DFT results

DFT-r2SCAN run on Ruddlesden–Popper Ba3Zr2O7 (remark: no self-trapped carrier was found) finished: energy gain on self-trapping of an excess electron = 0.00 eV